Simulation summary

## bare (0001) face of Ru, one impact of a neutral 75 eV Ar atom, incidence ⊥ surface, top-layer Ru 0.77 Å off the incident axis, another Ru 1.30 Å off it at depth 2.0 Å, slab T = 0 K, depth from the top host atom (+ below, − above)
r2SCAN molecular dynamics results
remark: one trajectory, not a mean
kinetic energy of the target slab 19.6 fs into the simulation: 15.30 eV
kinetic energy of the target slab 25 fs into the simulation: 26.81 eV
kinetic energy of the target slab 42.8 fs into the simulation: 41.14 eV
kinetic energy of the target slab 59.3 fs into the simulation: 31.52 eV
kinetic energy of the target slab 74.7 fs into the simulation: 32.58 eV
kinetic energy of the target slab 89.9 fs into the simulation: 19.96 eV